Calculated properties

Formula & System & Functional & Remark & Initial-state Zn 1s binding-energy shift (relative to its element's mean in the defect-free film) [eV] & Initial-state Zn 1s binding-energy shift (relative to the same atom without the defect) [eV] \\
\hline
amorphous InGaZnO4 of low density (5.53 g/cm³) & Zn atom (with a share of the trapped electrons; neighbours O at 1.98, 2.05 and 2.07 Å; nearest metal In at 2.57 Å; 2.03 Å from the defect) at an O vacancy (charge 0; the missing O was bonded to 3 In and 1 Zn; nearest metals In at 1.7 Å, Zn at 2.0 Å, In at 2.5 Å, In at 2.9 Å and In at 2.9 Å) & DFT (r2SCAN) & not checked against measurements; a learned potential made the glass; with the core hole its sign may differ & 0.80 & 0.27 \\